α-cristobalite SiO2(101) with 4.9 single silanols per nm², band of the Si-O stretch of OH bonded to Si (mixed with the motion of the slab's own bonds; the lower in wavenumber of 2 such; 2 modes per cell) at the reacting site after the step O-SiMe3* + SiCl4 → O-SiCl3* + SiMe3Cl (earlier: SiMe3(NMe2) binds at O-H and loses NMe2 as HNMe2), 1.6 nm² cell; r2SCAN+rVV10 (remark: not checked against measurements; the product may have lower forms); integrated IR absorption intensity per cell, polarised along the surface normal 62 km/mol
monoclinic ZrO$_{2}$ (P2$_{1}$/c, No. 14), point defect Au$_\text{Zr}$, net spin 0 μB at charge -1 and 1 μB at charge -2; DD-r2SCAN (remark: such values missed their lab check); reorganization energy in charge state -1, from the optimized geometry of charge state -2 1.36 eV; Huang–Rhys S of the final charge state -1 after a vertical transition at the geometry of charge state -2 27; effective mode energy in charge state -1, one-dimensional -1/-2 configuration coordinate 45 meV; reorganization energy in charge state -2, from the optimized geometry of charge state -1 1.38 eV; Huang–Rhys S of the final charge state -2 after a vertical transition at the geometry of charge state -1 31; effective mode energy in charge state -2, one-dimensional -1/-2 configuration coordinate 40 meV